Calculated properties

DD-PBE0 on HSE06 geometries run on carbon (C) (Fd-3m, cubic), Mg at a substitutional site next to Si at a substitutional site (MgC–SiC), charge -1, spin 1/2, about Cs symmetry, nucleus: C with 3 C at 1.45 to 1.53 Å and 1 Mg at 1.83 Å, 2.3 Å from the atom with the most spin finished: ¹³C isotropic hyperfine parameter a_iso = 117 MHz, ¹³C anisotropic hyperfine parameter b (A∥ = a + 2b) = 35.3 MHz, spin density integrated over the atom's Voronoi cell = 0.282 electrons